First-principles data

crystal  symmetry  theory  result
PtAuF6  P-1, No. 2  r2SCAN  Bader partial charge averaged over Pt sites 2.04 e; Bader partial charge averaged over Au sites 1.29 e; Bader partial charge averaged over F sites -0.55 e
Y4RhTe2Se  P2/m, No. 10  r²SCAN+rVV10  minimum yttrium–rhodium bond distance d_min 2.76 Å; minimum yttrium–selenium bond distance d_min 2.90 Å; minimum yttrium–tellurium bond distance d_min 3.07 Å
NbSbTe4  Cmc21  r²SCAN+rVV10  mean atomic volume 30 Å³/atom
Sc6NpO12  R-3, No. 148  r2SCAN  mean atomic volume 12 Å³/atom
C16H15FN2Pd  C2/c, No. 15  r²SCAN+rVV10  hull distance 224 meV atom⁻¹; cohesive energy Ec 5.01 eV atom⁻¹; ρ_calc 1.73 g/cm3
InAlS3  Cmc21, No. 36  r²SCAN+rVV10  B/G ratio 2.09; longitudinal wave speed cL 4.28 km s⁻¹; shear-wave speed cs 2.31 km s⁻¹; mean sound velocity vm 2.58 km s⁻¹; characteristic Debye temperature Θ 273 K; κph,min 0.63 W/mK
Y3MgAg3In2  Amm2  r2SCAN  real relative permittivity (n² − k²) at 633 nm -5.1; imaginary permittivity ε″ at 633 nm 19
Co2CrSi  Fm-3m  r²SCAN with spin–orbit coupling  spin magnetization 1.07 T
Ca2TbUO6  R3, No. 146  r²SCAN+U  electron effective mass for density of states calculations 8.2 m_e; effective DOS Nc (T = 300 K) 5.9e+20 per cm³; energy of the next same-spin conduction band above the lowest conduction band 0.00 eV; opposite-spin CB edge relative to the overall CB minimum 0.21 eV; hole density-of-states effective mass 38 m_e; effective density of states in the valence band at 300 K 5.9e+21 per cm³
Pu3V2N6  I4/mmm  r2SCAN  absolute value of the spin moment μS at the V site (SOC included) 0.26 μ_B; net spin moment with SOC 5.78 μB per formula unit
C2HN3PbS  Pbca  r²SCAN+rVV10  band gap pressure coefficient -149 meV/GPa; computed V(dE_g/dV) 2.67 eV; computed volume deformation potential of the minimum direct band gap 2.71 eV; bulk modulus (K) 17.9 GPa
LaRhSi2  Pnma, No. 62  r2SCAN  principal EFG component Vzz at the La site 1.79 ×10²¹ V/m²; asymmetry parameter of the electric field gradient at La 0.26; absolute value of the nuclear quadrupole coupling constant of lanthanum 8.93 MHz; maximum lanthanum nuclear quadrupole resonance (NQR) frequency 1.90 MHz; principal EFG component Vzz at the Rh site -3.76 ×10²¹ V/m²; asymmetry parameter of the electric field gradient at Rh 0.69
Na3Cu(NO3)(P2O7)·3H2O  P21/m, No. 11  r²SCAN+U  T_MFA 12 K; ΘCW -12 K; bandwidth of the spin-wave dispersion 6.2 meV; maximum magnon velocity v_max 3.9 km s⁻¹
Sc2C  P-31m, No. 162  r2SCAN  g(EF) 0.62 per eV per atom
LaYNiCu  Amm2, No. 38  r2SCAN  single-crystal elastic constant C44 12.5 GPa; single-crystal elastic constant C55 20.9 GPa; single-crystal elastic constant C66 20.4 GPa
Mg8In3Sn2  Cmmm  r2SCAN  5p orbital population per Sn atom (occupied states) 4.4; barycentre of the filled part of the Sn 5p band referenced to the Fermi energy -2.49 eV